alpha-Al2O3 (R-3c), Zr on Al's site next to interstitial H, charge -1, spin 1/2, about C1 symmetry
functional: r2SCAN on HSE06 geometries
total spin-up minus spin-down population of the Al atoms: 0.04 electrons
total spin-up minus spin-down population of the H atoms: 0.05 electrons
total spin-up minus spin-down population of the O atoms: 0.26 electrons
total spin-up minus spin-down population of the Zr atoms: 0.65 electrons

zirconium silicate (I4$_{1}$/amd), Al$_\text{Si}$–v$_\text{O}$, q = +2, S = 1/2, approximately C1 symmetry
functional: HSE06
total spin-up minus spin-down population of the Al atoms: 0.00 electrons
total spin-up minus spin-down population of the O atoms: 1.02 electrons
total spin-up minus spin-down population of the Si atoms: 0.00 electrons
total spin-up minus spin-down population of the Zr atoms: -0.02 electrons

cubic Y2O3 (Ia-3), Al on Y's site next to Al on Y's site, charge -1, spin 1/2, on the Y site with 6 O at a mean 2.28 Å and the Y site with 6 O at a mean 2.28 Å, about C1 symmetry
functional: PBEsol on HSE06 geometries
total spin-up minus spin-down population of the Al atoms: 0.01 electrons
total spin-up minus spin-down population of the O atoms: 0.39 electrons
total spin-up minus spin-down population of the Y atoms: 0.60 electrons

aluminum nitride, Na$_\text{Al}$, charge state +2, S = 1, approximately C_3v symmetry
functional: r2SCAN on HSE06 geometries
remark: the ground state is unsure; may be spin-contaminated
total spin-up minus spin-down population of the Al atoms: 0.01 electrons
total spin-up minus spin-down population of the N atoms: 1.92 electrons
total spin-up minus spin-down population of the Na atoms: 0.07 electrons